PBEsol on HSE06 geometries run on wurtzite GaN, Fe-As pair (Fe_Ga–As_N), charge +1, spin 2, about C3v symmetry, nucleus: Ga with 4 N at 1.92 to 1.98 Å, 2.85 Å from the atom with the most spin, mean of 3 alike (remark: may be spin-contaminated; the isotropic part lacks core polarization) finished: isotropic ⁶⁹Ga hyperfine coupling a = 6.86 MHz, axial ⁶⁹Ga hyperfine coupling b (A∥ = a + 2b) = 1.02 MHz
HSE06 run on beta-Ga2O3 in C2/m, monoclinic, Li-Be pair (Li_Ga–Be_Ga), charge 0, spin 1/2, on the Ga site with 4 O at a mean 1.84 Å and the Ga site with 4 O at a mean 1.84 Å, about C1 symmetry, nucleus: Ga with 6 O at 1.94 to 2.08 Å, 1.96 Å from the atom with the most spin (remark: the isotropic part lacks core polarization) finished: isotropic ⁶⁹Ga hyperfine coupling a = -59.8 MHz, axial ⁶⁹Ga hyperfine coupling b (A∥ = a + 2b) = 0.51 MHz